{"compound": "periclase (magnesia)", "system": "pair made of substitutional fluorine on the oxygen site and substitutional gallium on the magnesium site (FO–GaMg), charge +1, spin 1/2, about C4v symmetry, nucleus: Mg with 6 O at 2.07 to 2.11 Å, 4.24 Å from the atom with the most spin, mean of 4 alike", "method": "r²SCAN on HSE06 geometries", "remark": "this charge is never the stable one; the isotropic part lacks core polarization", "²⁵Mg isotropic hyperfine coupling constant [MHz]": -4.83, "²⁵Mg axial hyperfine parameter b (A∥ = a + 2b) [MHz]": -0.34}
{"compound": "β-gallia", "system": "pair made of substitutional iron on the gallium site and substitutional magnesium on the gallium site (FeGa–MgGa), charge +1, spin 3/2, on the Ga site with 6 O at a mean 2.00 Å and the Ga site with 6 O at a mean 2.00 Å, about C1 symmetry, nucleus: Mg with 6 O at 1.97 to 2.20 Å, part of the defect, 3.08 Å from the atom with the most spin", "method": "HSE", "remark": "the ground state is unsure; the isotropic part lacks core polarization", "²⁵Mg isotropic hyperfine coupling constant [MHz]": -0.64, "²⁵Mg axial hyperfine parameter b (A∥ = a + 2b) [MHz]": -0.24}
{"compound": "4H-SiC", "space_group": "P63mc", "system": "Mg on Si's site next to Sc on Si's site, 4H polytype, charge 0, spin 3/2, on the hexagonal site of Si and the quasi-cubic site of Si, about Cs symmetry, nucleus: Mg with 4 C at 2.08 to 2.12 Å, part of the defect, 2.08 Å from the atom with the most spin", "method": "PBEsol on HSE06 geometries", "remark": "the ground state is unsure; the isotropic part lacks core polarization", "²⁵Mg isotropic hyperfine coupling constant [MHz]": 2.55, "²⁵Mg axial hyperfine parameter b (A∥ = a + 2b) [MHz]": 0.49}